Computed values

At the PBE+D3(BJ) level, a (010)-oriented surface of AgBi₂S₃Br [P2₁/m] (10.0 Å film) (remark: doubtful: it includes the strain energy of another functional's geometry) shows a surface energy per unit area of 0.71 J/m2.